Simulation summary

rev-vdW-DF2//r2SCAN+rVV10 run on TiCl₄ on the clean diamond(100)-(2×1) surface with symmetric dimers, coverage 0.99 per nm², intact (remark: the same calculation in r2SCAN+rVV10 missed its lab check; partly dissociated, with a bond stretched by over 18%) finished: adsorption energy (negative if bound) = -1.54 eV